DFT results

When Y2PdGe (space group P21/m) is calculated with r2SCAN, the energy of formation is -1.00 eV/atom. We ran BEEF-vdW on STe5Y4 (space group C2/m, monoclinic) (remark: doubtful: it includes the strain energy of another functional's geometry) and found that its energy of formation is -1.43 eV/atom. When CLaNb2Si2 (space group P4/mmm, tetragonal) is calculated with vdW-DF-cx (remark: doubtful: it includes the strain energy of another functional's geometry), the energy of formation is -0.65 eV/atom. We ran SCAN on NbCo2Si (space group Fm-3m) and found that its energy of formation is -0.40 eV/atom. We ran rev-vdW-DF2 on S5SeSn3 (space group R3, rhombohedral) and found that its energy of formation is -0.48 eV/atom. When Ga3Ni2Y2 (space group C2/m, monoclinic) is calculated with GAM, the energy of formation is -0.59 eV/atom. When Hg2TeS (space group P4/mmm) is calculated with PET-OMat-S (machine-learned potential), the energy of formation is 0.08 eV/atom. When BGaIn4N6 (space group P3, trigonal) is calculated with SevenNet-l3i5+D3(BJ) (machine-learned potential), the energy of formation is -0.14 eV/atom. When BaGa5Ir2 (space group Immm, orthorhombic) is calculated with r2SCAN, the energy of formation is -0.56 eV/atom. When CdK2Sn (space group Cmcm, orthorhombic) is calculated with r2SCAN, the energy of formation is -0.29 eV/atom. When ZnTi4In5 (space group P4/mmm) is calculated with LDA (remark: doubtful: it includes the strain energy of another functional's geometry), the energy of formation is -0.12 eV/atom. When strontium pyrovanadate (space group C2/m, monoclinic) is calculated with r2SCAN, the energy of formation is -3.04 eV/atom. We ran MACE-MPA-0 (machine-learned potential) on C6HfNbSi4 (space group Cm, monoclinic) and found that its energy of formation is 0.01 eV/atom. We ran HSE06+D3(BJ) on BiFS (space group P6_3mc, hexagonal) (remark: doubtful: it includes the strain energy of another functional's geometry) and found that its energy of formation is -1.30 eV/atom. When WFe3 (space group P4/mmm) is calculated with PBEsol, the energy of formation is 0.04 eV/atom. We ran PET-OMat-S (machine-learned potential) on CdGa2 (space group I4/mmm) and found that its energy of formation is 0.04 eV/atom. When BaTi2PbO6 (space group P4/mmm) is calculated with rMS-RPBEl (remark: doubtful: it includes the strain energy of another functional's geometry), the energy of formation is -2.56 eV/atom. We ran PBEsol on Hg2Tl4SeS (space group P2/m) and found that its energy of formation is -0.19 eV/atom. When CoFeAs (space group P4/nmm) is calculated with LDA (remark: doubtful: it includes the strain energy of another functional's geometry), the energy of formation is -0.12 eV/atom. When FeO6Sr2Ta (space group Fm-3m, cubic) is calculated with r2SCAN, the energy of formation is -2.96 eV/atom. When CoMo2Si2 (space group C2/m) is calculated with PBEsol, the energy of formation is -0.41 eV/atom. We ran PBEsol on Ni2O6RuTa (space group R3, rhombohedral) and found that its energy of formation is -1.41 eV/atom. When MgPt5Sn (space group P4/mmm, tetragonal) is calculated with LAK, the energy of formation is -0.52 eV/atom. When Mo2PtRh (space group Cmmm, orthorhombic) is calculated with r2SCAN, the energy of formation is -0.25 eV/atom. When CN3NbZr3 (space group P4/mmm, tetragonal) is calculated with HSE06, the energy of formation is -1.49 eV/atom. When BaIn2O4 (space group R-3m) is calculated with LDA, the energy of formation is -2.15 eV/atom. When In4Sn4Bi3Sb (space group P-43m) is calculated with PET-OMAD-S (machine-learned potential), the energy of formation is 0.12 eV/atom. We ran PBEsol on CoHfMnSi2 (space group I-4m2, tetragonal) and found that its energy of formation is -0.68 eV/atom. When LiMn2P2Yb (space group P-3m1, trigonal) is calculated with BEEF-vdW (remark: not the ground state; doubtful: differences from other cells or methods may come from unequal k-meshes, smearings or other settings), the energy of formation is -0.75 eV/atom. When SrPd2Sn2 (space group P4/nmm) is calculated with PET-MAD-S 1.6 (machine-learned potential), the energy of formation is -0.75 eV/atom. We ran LDA on C18H14O2Te2 (space group P-1) (remark: doubtful: it includes the strain energy of another functional's geometry) and found that its energy of formation is 0.03 eV/atom. We ran vdW-DF-cx on GaPt2Sc (space group P4/mmm, tetragonal) and found that its energy of formation is -0.97 eV/atom.